First-principles data

r2SCAN gives the Mo-N pair (Mo_In–N_O) in cubic indium sesquioxide (defect charge +2, In site with CN = 6, host d(In–O) = 2.13–2.23 Å) (remark: such values missed their lab check, which had only other elements) an In 3d initial-state CLS (binding-energy scale, perfect-crystal reference) of one atom at a distance of 2.8 Å from the defect centre of 0.83 eV, an initial-state ΔEB(In 3d), defective minus perfect crystal, for a single atom 3.0 Å from the defect centre (lower signed value of 2 site types there) of 0.68 eV, an initial-state ΔEB(In 3d) w.r.t. perfect crystal (one atom at r = 3.0 Å from defect center, higher-valued of 2 site types at this r) of 0.76 eV, an In 3d initial-state CLS (binding-energy scale, perfect-crystal reference) of one atom at a distance of 3.7 Å from the defect centre of 0.84 eV, an In 3d initial-state CLS (binding-energy scale, perfect-crystal reference) of one atom at a distance of 3.9 Å from the defect centre of 0.80 eV and an In 3d initial-state CLS (binding-energy scale, perfect-crystal reference) of one atom at a distance of 4.3 Å from the defect centre of 0.78 eV.